{"compound": "Ga1 In1 O4 Zn1", "space_group": "P2/m", "system": "Sn–vacancy complex (Sn_In–Va_Zn), Ga and Zn ordered in rows, charge 0, spin 1/2, on the In site with 6 O at a mean 2.19 Å, about C1 symmetry, nucleus: Zn with 4 O at 1.97 to 1.99 Å, 1.99 Å from the atom with the most spin", "method": "DFT-HSE06", "remark": "this charge is never the stable one", "⁶⁷Zn electric quadrupole coupling e²qQ/h [MHz]": 10.7, "asymmetry of the EFG tensor": 0.37, "Voronoi spin population of the atom [electrons]": 0.001, "net s-electron spin within the atom's projector augmented-wave sphere [electrons]": -0.004, "spin-up minus spin-down p occupation in the atom's PAW sphere [electrons]": -0.006, "d-projected spin magnetization within the atom's PAW sphere [electrons]": 0.010}
{"compound": "B4 ZnO", "system": "Ni on the Zn site, charge +1, spin 3/2, about C3v symmetry, nucleus: Zn with 4 O at 1.95 to 2.03 Å, 3.25 Å from the atom with the most spin, mean of 6 alike", "method": "PBEsol on HSE06 geometries", "⁶⁷Zn electric quadrupole coupling e²qQ/h [MHz]": 11.0, "Voronoi spin population of the atom [electrons]": 0.010}